DFT results

Crystal & Space group & Method & Energy of formation [eV/atom] \\
\hline
ZrAgCuAl & P4mm & GGA-PBE & -0.20 \\